Computed values

Formula & Functional & Remark & Thermochemical threshold energy at 0 K [eV] \\
\hline
electron-attachment-induced fragmentation of vapor-phase NbO(OH) into Nb(OH)⁻ and neutral O & B2GP-PLYP-D3(BJ)//ωB97X-D3(BJ) & not checked against measurements & 7.03 \\
the gas-phase dissociative ionization e⁻ + InCl2(NiPr2) → InCl2 + NiPr2⁺ (rearranged) + 2 e⁻ & ωB97M-V//ωB97X-D3(BJ) & not checked against measurements & 7.55 \\
dissociative electron capture by gaseous SeCl(SH) to give Se(SH) + Cl⁻ & ωB97M-V//ωB97X-D3(BJ) & not checked against measurements & -1.20 \\
electron-induced heterolytic cleavage MoO$_{2}$ClI → MoOClI⁺ + O⁻ in the gas phase & CCSD(T)//ωB97X-D3(BJ) & not checked against measurements; some of this molecule's thresholds have a large triples correction & 13.58 \\
electron-induced heterolytic cleavage SiCl$_{3}$(NSi$_{2}$H$_{6}$) → SiCl$_{2}$(NSi$_{2}$H$_{6}$)⁺ + Cl⁻ in the gas phase & CCSD(T)//ωB97X-D3(BJ) & not checked against measurements & 8.11 \\
VCl$_{2}$(SH) + Cl⁺ + 2e⁻ channel in the electron ionization of gas-phase VCl$_{3}$(SH) & B2GP-PLYP-D3(BJ)//ωB97X-D3(BJ) & not checked against measurements & 16.42 \\
the gas-phase dissociative ionization e⁻ + AlCl3(PH3) → AlCl3⁺ + PH3 + 2 e⁻ & PBE0-D3(BJ)//ωB97X-D3(BJ) & not checked against measurements & 12.06 \\
the gas-phase dissociative electron attachment e⁻ + SiHCl3 → SiCl3 + H⁻ & ωB97M-V//ωB97X-D3(BJ) & not checked against measurements & 3.16 \\